DFT-r2SCAN gives Ge2As2Se3S2 (P-3m1) an ε∞ of 32.87.
DFT-r2SCAN predicts that La2MgSnO6 (P21/c) has an ε∞ of 4.23, a minimum optical phonon frequency at q = 0 of 86 cm⁻¹, a highest phonon frequency at Γ with the non-analytical term correction of 655 cm⁻¹ and an average frequency of the IR-active modes of 180 cm⁻¹.
DFT-r2SCAN gives LuAlF6 (R-3, #148) an ε∞ of 1.98, a minimum optical phonon frequency at q = 0 of 82 cm⁻¹ and a highest phonon frequency at Γ with the non-analytical term correction of 714 cm⁻¹.
DFT-r2SCAN predicts that CsTl(NO3)2 (Pmm2) has an ε∞ of 2.75, a minimum optical phonon frequency at q = 0 of -43 cm⁻¹ and a highest phonon frequency at Γ with the non-analytical term correction of 1443 cm⁻¹.
DFT-r2SCAN gives CsYO2 (I-42d, #122) an ε∞ of 3.14, a minimum optical phonon frequency at q = 0 of 56 cm⁻¹ and a highest phonon frequency at Γ with the non-analytical term correction of 679 cm⁻¹.
DFT-HSE06 gives LuMgCuAs2 (P3m1, #156) an ε∞ of 11.53, a minimum optical phonon frequency at q = 0 of 81 cm⁻¹ and a highest phonon frequency at Γ with the non-analytical term correction of 338 cm⁻¹.
DFT-r2SCAN predicts that NaBi3O4Br2 (Amm2, #38) has an ε∞ of 5.06, a minimum optical phonon frequency at q = 0 of 58 cm⁻¹, a highest phonon frequency at Γ with the non-analytical term correction of 571 cm⁻¹ and an average frequency of the IR-active modes of 76 cm⁻¹.
DFT-r2SCAN predicts that NbO2Cl (niobium dioxide chloride) (Pnma, #62) has an ε∞ of 3.96.
DFT-r2SCAN gives ZnTe (zinc telluride) (P6_422, #181) an ε∞ of 10.86. Experiment gives ZnTe (F-43m) an electronic permittivity of 7.28 (300 K).
DFT-r2SCAN gives CuBC4N4 (copper(I) tetracyanoborate) (P-43m, #215) an ε∞ of 3.12, a minimum optical phonon frequency at q = 0 of 83 cm⁻¹ and a highest phonon frequency at Γ with the non-analytical term correction of 2315 cm⁻¹.
DFT-r2SCAN gives Na2Sr(CO3)2 (R3, #146) an ε∞ of 2.41, a minimum optical vibrational frequency of 83 cm⁻¹, a highest phonon frequency at Γ with the non-analytical term correction of 1561 cm⁻¹ and a Pekar factor 1/ε∞ − 1/ε_0 of 0.272.
DFT-r2SCAN gives pyrite-type CdSe2 (Pa-3, #205) an ε∞ of 8.91.